| Compound | Symmetry | System | Functional | Remark | Result | lab value |
|---|---|---|---|---|---|---|
| CoNi$_2$ | Immm | B$_{\mathrm{i}}$ center | DFT (r2SCAN) | - | binding energy of one added B atom -0.61 eV; volume that one added B atom takes up 8.2 Å³; change of the cell's net moment with one B atom added -1.44 μB | - |
| SrZn(SeO$_3$)$_2$ | P2$_1$/c | - | DFT (r2SCAN) | - | shear modulus 19 GPa; Young's modulus 47 GPa | - |
| BeGeAs$_2$ | I$\bar{4}$2d | - | hybrid DFT (HSE06) | - | calculated band gap 1.30 eV | - |
| M'-LuTaO4 | P2/c | - | r2SCAN (on a learned potential's structures, which DFT didn't relax again where its forces were small, with any size correction from that potential's own relaxations) | - | migration barrier for interstitial H along the easiest path 0.37 eV | - |
| LaCoAl$_4$ | Pmma | - | r2SCAN, from the elastic constants | - | longitudinal sound speed of a polycrystal 6.15 km/s; shear sound speed of a polycrystal 3.74 km/s; Debye temperature from the elastic constants 465 K | - |
| pyrochlore Y$_2$Ru$_2$O$_7$ | - | - | a search for hops corrected in HSE06 (with a learned potential, which alone relaxed some or all structures) | - | migration barrier for O by vacancies in all three directions, by HSE06 0.68 eV | - |
| GaAl$_3$O$_6$ | P$\bar{1}$ | O$_{\mathrm{i}}$ center | r2SCAN, against HSE06's band edges | - | defect's acceptor level, above the valence-band top 3.07 eV; defect's deepest level, from the nearer band edge 2.69 eV | - |
| LiTb$_2$Pd$_5$ | I4/mmm | - | DFT (r2SCAN) | - | formation energy -0.85 eV per atom | - |
| AgZn$_2$BO$_4$ | Pmn2$_1$ | - | r2SCAN+rVV10 | - | formation energy -1.68 eV per atom | - |
| KNd$_2$CuS$_4$ | Cmcm | - | hybrid DFT (HSE06) | 4f levels left out | calculated band gap 1.76 eV | - |
| Ba4Ga6O13 | Iba2 | - | HSE06 with spin-orbit coupling where it matters, at 300 K | - | density-of-states mass of the electrons in HSE06 0.39 mₑ | - |
| SrErAuTe$_3$ | Cmcm | start: r²SCAN | G0W0@r2SCAN | 4f levels left out | least direct gap by G0W0 from r2SCAN 1.87 eV; excess of the least direct gap over the band gap by G0W0 from r2SCAN 0.21 eV | - |
| YRuO3 | Pnma | (011) surface | DFT (r2SCAN) | - | surface energy 1.73 J/m² | - |
| La$_3$VO$_6$ | Cmc2$_1$ | (110) surface | DFT (r2SCAN) | - | ionization potential 1.85 eV | - |
| L12 YPt3 | Pm-3m | - | DFT (r2SCAN) | - | shear modulus 76 GPa; Young's modulus 200 GPa | - |
| Fe$_{13}$Co$_3$ | P4/mmm | (110) surface | RPBE | - | adsorption energy of H by RPBE -0.55 eV; adsorption energy of OH by RPBE -0.59 eV; adsorption energy of H less that of OH by RPBE 0.04 eV | - |
| ScTiB$_4$ | P6/mmm | (10$\bar{1}$2) surface | DFT (r2SCAN) | - | work function 4.01 eV | - |
| Ba7W16AsO48 | P1 | - | r2SCAN+U | - | bulk modulus 78 GPa | - |
| RbK₂ScV₂O₈ | P-3m1 | - | r2SCAN+rVV10 | - | formation energy -2.84 eV per atom | - |
| BaIrIn$_4$ | Pmma | (001) surface | DFT (r2SCAN) | on (001), next to Ba and In | energy of CH4's fragments side by side in r2SCAN 0.22 eV | - |
| full-Heusler Co$_2$FeSi | - | - | DFT (r2SCAN) | - | density 7.63 g/cm³; energy above competing phases -43 meV/atom; cohesive energy 5.11 eV/atom; states at Fermi level 0.17 per eV per atom | - |
| Cu₂HgSnSeS₃ | Cm | - | DFT (r2SCAN) | - | density 5.83 g/cm³; energy above competing phases 26 meV/atom; cohesive energy 3.23 eV/atom | - |
| dolomite (CaMg(CO$_3$)$_2$) | - | - | r2SCAN+U | - | formation energy -2.42 eV per atom | formation enthalpy -2324.5 kJ/mol (dolomite, 298 K) |
| Mg$_2$ZnS$_3$ | Cc | - | HSEsol | - | calculated least direct gap 4.03 eV; density 2.73 g/cm³; energy above competing phases 51 meV/atom | - |
| Pd8Zn2P | C2/m | (20-1) surface | DFT (r2SCAN) | on (20−1), O next to Pd and Zn, H to Pd | barrier to splitting adsorbed H2O in r2SCAN 0.86 eV; barrier to splitting gaseous H2O in r2SCAN 0.34 eV; energy of H2O's fragments side by side in r2SCAN -0.56 eV; transition-state energy for splitting H2O in r2SCAN 0.336 eV | - |
| pyrochlore Sm$_2$Sn$_2$O$_7$ | - | (211) surface | DFT (r2SCAN) | perhaps lowered by a distortion | surface energy 1.93 J/m² | - |
| La3Sb5O12 | I-43m | Fe on Sb's site | r2SCAN, against HSE06's band edges | - | defect's donor level, below the conduction-band bottom 3.68 eV; defect's acceptor level, above the valence-band top 1.77 eV; defect's deepest level, from the nearer band edge 1.77 eV | - |
| La$_2$Ti$_2$SiO$_9$ | P2$_1$/c | - | the study of doping limits (r2SCAN, against HSE06's band edges) | - | n-type doping limit below the conduction-band bottom 0.21 eV; p-type doping limit above the valence-band top 1.54 eV | - |
| wurtz-stannite Cu$_2$MgSiSe$_4$ | - | - | r2SCAN+rVV10 | - | density 4.74 g/cm³; energy above competing phases 21 meV/atom; cohesive energy 3.83 eV/atom | density 4.676 g/cm³ (orthorhombic, single crystal, calculated from X-ray cell) |
| Y$_2$Te$_4$O$_{11}$ | C2/c | - | hybrid DFT (HSE06) | - | calculated least direct gap 4.82 eV; calculated band gap with spin-orbit coupling 4.70 eV; density 5.75 g/cm³; energy above competing phases -2 meV/atom | - |
| AgPt$_2$Se$_4$ | P2/m | - | r2SCAN+rVV10 | - | density 8.77 g/cm³; energy above competing phases 32 meV/atom; cohesive energy 4.07 eV/atom | - |
| Y$_5$Ge$_4$ | Cmce | (112) surface | DFT (r2SCAN) | - | surface energy 1.23 J/m² | - |